Calculated properties

Formula; Space group; Theory; Volume [Å³ per atom]
YClI2; C2/m; HSE06+D3; 42